Calculated properties

Ag1 F11 Nb2 (Ibam); r2SCAN; ⟨V_Bader⟩(Ag) 18.5 Å³; ⟨V_Bader⟩(Nb) 8.7 Å³; ⟨V_Bader⟩(F) 14.6 Å³
Ir3 Ni1 Y2 (R3̄m); r2SCAN; ⟨V_Bader⟩(Y) 13.9 Å³; ⟨V_Bader⟩(Ni) 13.0 Å³; ⟨V_Bader⟩(Ir) 20.6 Å³
C₂H₈Cl₂N₄O₂Zn (P1̄); r2SCAN+rVV10; ⟨V_Bader⟩(Zn) 11.7 Å³; ⟨V_Bader⟩(C) 3.9 Å³; ⟨V_Bader⟩(O) 15.6 Å³; ⟨V_Bader⟩(N) 16.3 Å³; ⟨V_Bader⟩(H) 3.2 Å³; ⟨V_Bader⟩(Cl) 33.0 Å³
C1 P2 Ta4 (P6̄2m); r2SCAN; ⟨V_Bader⟩(Ta) 13.4 Å³; ⟨V_Bader⟩(C) 11.2 Å³; ⟨V_Bader⟩(P) 17.6 Å³